DFT results

## CoAgCu2 in I4/mmm
SevenNet-0 (machine-learned potential) results
remark: not the ground state; doubtful: it relaxed to a cell whose proportions differ from the given one's by over 8%
elastic stiffness constant C44: 47.55 GPa
highest Γ-point phonon frequency of the simulation cell: 199.6 cm^-1

## zincblende AlP in F-43m
LDA (VWN) results
computed band gap: 1.46 eV
experiment: band gap 2.42 eV (zincblende, 300 K, indirect)